Formula; Space group; Case; measured; Functional; Remark; Specific surface energy [J m-2]
BSi2P; I-42d; (110) surface, 8.8 Å film; -; vdW-DF3-opt2; doubtful: it includes the strain energy of another functional's geometry; 1.99
N2OZr2 (101) surface; I4/mmm; 11.3 Å film; -; GAM; doubtful: it includes the strain energy of another functional's geometry; 0.83
CaCu2Zn2 intermetallic; I4/mmm; (100)-oriented surface, 8.2 Å film; -; r2SCAN; -; 1.02
hcp Au; P63/mmc; (11-20) surface, 4.3 Å film; Au (fcc, Fm-3m): mean surface energy = 1.4 J/m² (solid surface tension); EAM (force field); -; 0.95
sodium rhodium sulfide (NaRhS2); P-3m1; (11-20)-oriented surface, 9.0 Å film; -; HSE12s; doubtful: it includes the strain energy of another functional's geometry; 1.13
magnesium palladium phosphide (MgPd3P); P21/m; (010)-oriented surface, 7.8 Å film; -; HSE12s; doubtful: it includes the strain energy of another functional's geometry; 1.05
ruthenium iridium silicide (RuIr2Si2); P-3m1; (0001)-oriented surface, 10.2 Å film; -; vdW-DF-C09; doubtful: it includes the strain energy of another functional's geometry; 2.62
perovskite CaCrO3 (001) surface; -; 5.2 Å film; -; vdW-DF-C09; "not the ground state; doubtful: it includes the strain energy of another functional's geometry"; 1.42
AlGeO3; P-31m; (11-20) surface, 9.7 Å film; -; PET-OMat-S+D3(BJ) (machine-learned potential); -; 1.58
Mg2NbPd3 intermetallic; P4/mmm; (101)-oriented surface, 8.5 Å film; -; r2SCAN; -; 1.73
AgCu9 intermetallic; P4/mmm; (110)-oriented surface, 3.7 Å film; -; LDA; doubtful: it includes the strain energy of another functional's geometry; 2.19
RbNa2TaSe4; I-42m; (100) surface, 3.8 Å film; -; r2SCAN; -; 0.26
PtSbSe; Pmn21; (010) surface, 15.5 Å film; -; HSE06; doubtful: it includes the strain energy of another functional's geometry; 1.25
magnesium scandium nitride (MgSc2N); P63/mmc; (10-10)-oriented surface, 13.9 Å film; -; r²SCAN+rVV10; -; 1.62
TaAu2Cu; P4/mmm; (110) surface, 4.1 Å film; -; PET-OMat-S (machine-learned potential); -; 1.47
Ni3CuAl3 intermetallic; R3m; (11-20)-oriented surface, 5.3 Å film; -; PET-OMat-S (machine-learned potential); -; 1.42